First-principles data

With RPBE on r²SCAN+rVV10 geometries, we obtain for a single Zn atom on free-standing graphene with a divacancy whose rim is decorated with one H on each of its 4 atoms (remark: the same calculation in r2SCAN+rVV10 missed its lab check) a binding energy (at its deepest site, against the free atom, positive if bound) of -0.11 eV, an energy relative to the free atom (at the transition state for passing through) of 3.14 eV, an energy relative to an adatom on the pristine sheet (at its deepest site) of 0.01 eV and an energy relative to an adatom on the pristine sheet (at the transition state for passing through) of 3.04 eV.

Calculations on a silicon vacancy defect (Vac<sub>Si</sub>) in beta-N<sub>4</sub>Si<sub>3</sub> in P6<sub>3</sub>/m, No. 176 (total spin moment of 1 μB in the -3 charge state and 0 μB in the -4 charge state) with HISS (remark: an unsure charge correction; such values missed their lab check) yield a relaxation energy (charge -3, from the geometry of charge -4) of 0.90 eV, a Huang Rhys factor (charge -3, from the geometry of charge -4) of 13, an effective phonon energy (charge -3, along the -3/-4 configuration coordinate) of 64 meV, a relaxation energy (charge -4, from the geometry of charge -3) of 0.97 eV, a Huang Rhys factor (charge -4, from the geometry of charge -3) of 13 and an effective phonon energy (charge -4, along the -3/-4 configuration coordinate) of 69 meV.